N at the Σ11 (113) symmetric tilt boundary about [1-10] in fcc Rh, 1.19 solute atoms per nm² / r2SCAN (remark: this method missed its lab check) / segregation energy at the most favorable segregation site, referenced to the lowest-energy bulk Rh site (negative means segregation is favorable) -0.52 eV